Computed values

* triclinic calcium silver fluoride CaAgF6 [P-1]: r²SCAN formation energy -2.17 eV per atom
* tetragonal Zr2Pd3 intermetallic [I4/mmm]: r²SCAN formation energy -0.73 eV per atom
* tetragonal FeRu2Rh9 intermetallic [P4/mmm]: r²SCAN formation energy -0.01 eV per atom
* monoclinic In2Mo2O7(SeO3)2·H2O [C2/c]: r²SCAN formation energy -1.56 eV per atom
* tetragonal MoCrNi2 intermetallic [I4/mmm]: r²SCAN formation energy 0.08 eV per atom
* rhombohedral Mg4PdZn2 intermetallic [R-3m]: r²SCAN formation energy -0.25 eV per atom
* orthorhombic CaYPt2In4 intermetallic [Amm2]: r²SCAN formation energy -0.85 eV per atom
* monoclinic C10H16O [P2_1]: r2SCAN+rVV10 formation energy -0.19 eV per atom